DFT results

Q: What does GGA-PBEsol give for tetragonal P42/nmc ZrO2 with Dy substituting 6.25% of the cation sites and charge-compensating vacancies on 1.56% of the O sites (stress-free, one quasi-random Zr30Dy2O63 cell) (remark: not checked against measurements)?
A: The mean optical permittivity is 5.52.

Q: What does HSE give for polar Pca2₁ HfO2 with cation-site fractions of 3.12% Al and 3.12% V (stress-free, one quasi-random Hf30AlVO64 cell) (remark: not checked against measurements)?
A: The mean optical permittivity is 4.45.

Q: What does r2SCAN+rVV10 give for tetragonal P42/nmc Hf0.5Zr0.5O2 with Ga substituting 12.5% of the cation sites and charge-compensating vacancies on 3.12% of the O sites (clamped to the polar phase's (001) plane at +2% biaxial strain, in its own lowest orientation, one quasi-random Hf14Zr14Ga4O62 cell) (remark: not checked against measurements; the tetragonal cell is distorted, and is tetragonal only on average)?
A: The mean optical permittivity is 4.67.

Q: What does LDA give for tetragonal P42/nmc HfO2 with Yb substituting 18.8% of the cation sites and charge-compensating vacancies on 4.69% of the O sites (stress-free, one quasi-random Hf26Yb6O61 cell) (remark: not checked against measurements; the tetragonal cell is distorted, and is tetragonal only on average; nearer to cubic than to tetragonal)?
A: The mean optical permittivity is 5.01.